Q: What does rev-vdW-DF2 give for the CH3NCH2 adsorbate on the silicon-terminated (110) face of Mo3Si already covered by 17.7 additional silicon atoms per square nanometer (periodic surface cell of 1.35 square nanometres) (remark: the search may have missed a lower arrangement of the layer)?
A: The minimum adsorbate–surface C–Si distance is 1.94 Å, the minimum adsorbate–surface N–Si distance is 1.71 Å, the length of the longest C-H bond within the adsorbed species is 1.11 Å and the C-N bond length of the adsorbed species is 1.46 Å.

Task: estimate the rev-vdW-DF2 result for PtCl2(CO)2 adsorbed on Si-terminated PtSi(011) (axes b < a < c) precovered with 3.8 N(CH3)2 per nm² (periodic surface cell of 1.58 square nanometres) (remark: an adsorbed state may be short-lived; it may split as it lands).
Answer: minimum adsorbate–surface C–Si distance 1.99 Å, minimum adsorbate–surface Cl–Si distance 2.27 Å, length of the longest Pt-C bond within the adsorbed species 2.03 Å, length of the longest C-O bond within the adsorbed species 1.21 Å and length of the longest Pt-Cl bond within the adsorbed species 2.43 Å

Task: estimate the rev-vdW-DF2 result for cyclo[C(CCH2)CHCHCHCH] adsorbed on Ni-terminated δ-Ni2Si(100) (axes b < a < c) precovered with 15.3 Si per nm² (periodic surface cell of 1.05 square nanometres) (remark: the surface itself rearranges).
Answer: minimum adsorbate–surface C–Si distance 1.89 Å and r_max(C–C), adsorbate-internal bonds 1.55 Å